Simulation summary

gaseous Al(CH3CH(CH2)CH3)2(EtCp) (10 Pa in 100 Pa of N2) was studied in unimolecular rate theory on CCSD(T)//PBE0-D3(BJ) (remark: the same calculation in ωB97M-V missed its lab check on main-group rates), where its log10 of the total one-step unimolecular decomposition rate in s⁻¹ (100 °C) equals -7.1, its log10 of the total one-step unimolecular decomposition rate in s⁻¹ (200 °C) equals -2.8, its log10 of the total one-step unimolecular decomposition rate in s⁻¹ (300 °C) equals 0.0, its log10 of the total one-step unimolecular decomposition rate in s⁻¹ (400 °C) equals 2.1 and its temperature at which the total one-step unimolecular decomposition rate reaches 0.01 s⁻¹ equals 225 °C.
gaseous Al(CH3O)Cl2 (10 Pa in 100 Pa of N2) was studied in unimolecular rate theory on PBE0-D3(BJ) (remark: the same calculation in ωB97M-V missed its lab check on main-group rates), where its log10 of the total one-step unimolecular decomposition rate in s⁻¹ (100 °C) equals -13.2, its log10 of the total one-step unimolecular decomposition rate in s⁻¹ (200 °C) equals -7.4, its log10 of the total one-step unimolecular decomposition rate in s⁻¹ (300 °C) equals -3.8, its log10 of the total one-step unimolecular decomposition rate in s⁻¹ (400 °C) equals -1.3 and its temperature at which the total one-step unimolecular decomposition rate reaches 0.01 s⁻¹ equals 370 °C.
gaseous Zn(iPr-amd)(C2H5) (10 Pa in 100 Pa of N2, iPr-amd: N,N'-diisopropylacetamidinate) was studied in unimolecular rate theory on ωB97M-V//PBE0-D3(BJ) (remark: this method missed its lab check on main-group rates; faster routes may be missing), where its log10 of the total one-step unimolecular decomposition rate in s⁻¹ (100 °C) equals -14.5, its log10 of the total one-step unimolecular decomposition rate in s⁻¹ (200 °C) equals -8.8, its log10 of the total one-step unimolecular decomposition rate in s⁻¹ (300 °C) equals -5.0, its log10 of the total one-step unimolecular decomposition rate in s⁻¹ (400 °C) equals -2.0 and its temperature at which the total one-step unimolecular decomposition rate reaches 0.01 s⁻¹ equals 400 °C.
Within unimolecular rate theory on r2SCAN-D4//PBE0-D3(BJ), gaseous PtO2 (10 Pa in 100 Pa of N2) (remark: the same calculation in ωB97M-V missed its lab check on main-group rates) is found to have a log10 of the total one-step unimolecular decomposition rate in s⁻¹ (100 °C) of -44.2, a log10 of the total one-step unimolecular decomposition rate in s⁻¹ (200 °C) of -32.6, a log10 of the total one-step unimolecular decomposition rate in s⁻¹ (300 °C) of -25.1 and a log10 of the total one-step unimolecular decomposition rate in s⁻¹ (400 °C) of -19.9.
gaseous Zn(C2H5)Br (10 Pa in 100 Pa of N2) was studied in unimolecular rate theory on CCSD(T)//PBE0-D3(BJ) (remark: the same calculation in ωB97M-V missed its lab check on main-group rates), where its log10 of the total one-step unimolecular decomposition rate in s⁻¹ (100 °C) equals -17.3, its log10 of the total one-step unimolecular decomposition rate in s⁻¹ (200 °C) equals -10.8, its log10 of the total one-step unimolecular decomposition rate in s⁻¹ (300 °C) equals -6.7, its log10 of the total one-step unimolecular decomposition rate in s⁻¹ (400 °C) equals -3.7 and its temperature at which the total one-step unimolecular decomposition rate reaches 0.01 s⁻¹ equals 475 °C.
Within unimolecular rate theory on PBE0-D3(BJ), gaseous Al(C2H5)2(EtCp) (10 Pa in 100 Pa of N2) (remark: the same calculation in ωB97M-V missed its lab check on main-group rates) is found to have a log10 of the total one-step unimolecular decomposition rate in s⁻¹ (100 °C) of -9.2, a log10 of the total one-step unimolecular decomposition rate in s⁻¹ (200 °C) of -4.5, a log10 of the total one-step unimolecular decomposition rate in s⁻¹ (300 °C) of -1.4, a log10 of the total one-step unimolecular decomposition rate in s⁻¹ (400 °C) of 0.8 and a temperature at which the total one-step unimolecular decomposition rate reaches 0.01 s⁻¹ of 275 °C.
gaseous Al(CH3CH(CH3)O)(CH3)2 (10 Pa in 100 Pa of N2) was studied in unimolecular rate theory on ωB97M-V//PBE0-D3(BJ) (remark: this method missed its lab check on main-group rates), where its log10 of the total one-step unimolecular decomposition rate in s⁻¹ (100 °C) equals -7.4, its log10 of the total one-step unimolecular decomposition rate in s⁻¹ (200 °C) equals -2.2, its log10 of the total one-step unimolecular decomposition rate in s⁻¹ (300 °C) equals 0.6, its log10 of the total one-step unimolecular decomposition rate in s⁻¹ (400 °C) equals 2.5 and its temperature at which the total one-step unimolecular decomposition rate reaches 0.01 s⁻¹ equals 205 °C.
Within unimolecular rate theory on ωB97M(2)//PBE0-D3(BJ), gaseous Si2Cl6 (10 Pa in 100 Pa of N2) (remark: the same calculation in ωB97M-V missed its lab check on main-group rates) is found to have a log10 of the total one-step unimolecular decomposition rate in s⁻¹ (100 °C) of -14.2, a log10 of the total one-step unimolecular decomposition rate in s⁻¹ (200 °C) of -8.3, a log10 of the total one-step unimolecular decomposition rate in s⁻¹ (300 °C) of -4.4, a log10 of the total one-step unimolecular decomposition rate in s⁻¹ (400 °C) of -1.7 and a temperature at which the total one-step unimolecular decomposition rate reaches 0.01 s⁻¹ of 390 °C.